Computed values

crystal	symmetry	system	theory	remark	defect formation energy [eV]
IrCo₃Ni₄	C2/m, No. 12	neutral Co antisite on the Ir site (Co(Ir)), 32-atom supercell, referenced to the pure elements	MACE-MPA-0 (machine-learned potential)	-	-0.21
NiCu3	C2/m	neutral Cu vacancy (site 3 of 3), 32-atom cell, Cu-rich	BLYP	doubtful: it includes the strain energy of another functional's geometry	0.37